Simulation summary

DFT (r2SCAN) gives Y<sub>2</sub>Pt<sub>9</sub>Ge (P4/mmm) an E<sub>form</sub> of -0.78 eV per atom. r2SCAN + spin-orbit coupling gives BaSrZn2F8 (I-4) a magnitude of the valence-band spin splitting of 0.00 meV and a conduction-band spin splitting of 0.00 meV. DFT (r2SCAN) gives KTl2Zn2F7 (I4/mmm) an electron effective mass of 0.75 m_e. r2SCAN+U predicts that Sr<sub>2</sub>FeAs<sub>2</sub>O<sub>6</sub> (C2/m) has a d<sub>NN</sub>(As–O) of 1.72 Å, a d<sub>NN</sub>(Fe–O) of 2.04 Å and a d<sub>NN</sub>(Sr–O) of 2.41 Å.